We ran ωB97X-D3(BJ) on gaseous YCl2(NEtMe)⁻ (doublet, anion of: dichloro(ethylmethylamido)yttrium) and found that its ZPE correction is 3.027 eV.

We ran ωB97X-D3(BJ) on gaseous SnH2(iPr) (name: dihydrido(isopropyl)tin) and found that its ZPE correction is 2.885 eV.

When gaseous TaMeCl2⁻ (doublet, anion of: dichloro(methyl)tantalum) is calculated with ωB97X-D3(BJ) (remark: a ground state's spin is unsure), the ZPE correction is 0.977 eV, the lowest harmonic vibrational frequency is 64 cm⁻¹ and the highest harmonic frequency ω_max is 3089 cm⁻¹.

We ran ωB97X-D3(BJ) on gaseous ZnH(OiPr) (name: hydrido(isopropoxo)zinc) and found that its ZPE correction is 2.851 eV.